{"formula": "Ti replacing Ni at a (011) twin boundary in NiSi (MnP-type)", "case": "solute concentration per unit boundary area: 1.51 nm⁻²", "xc": "RPBE", "remark": "not checked against measurements", "segregation energy from the same sort of site in bulk NiSi (negative if bound) (most stable site) [eV]": -0.30}